Simulation summary

Nb4W2Ta3 (P-3m1); r²SCAN; density 13.56 g/cm³; mean distance to the nearest neighbour 2.787 Å; lattice constant a 4.640 Å; lattice constant c 8.421 Å
orthorhombic Cr2HgN (Pmmn); GGA-PBEsol; density 10.44 g/cm³; mean distance to the nearest neighbour 2.152 Å; lattice constant a 2.946 Å; lattice constant b 3.783 Å; lattice constant c 9.099 Å; mean distance from the Hg site to its 12 nearest neighbours 2.991 Å
trigonal Sn2PtSe6 (P-3m1); r²SCAN+rVV10; density 6.776 g/cm³; mean distance to the nearest neighbour 2.648 Å; lattice constant a 3.792 Å; mean distance from the Se site to its 3 nearest neighbours 2.648 Å
rhombohedral MgBe4SSe4 (R3m); HSE; density 3.749 g/cm³; mean distance to the nearest neighbour 2.217 Å; lattice constant a 3.689 Å; lattice constant c 46.04 Å; mean distance from the Mg site to its 4 nearest neighbours 2.474 Å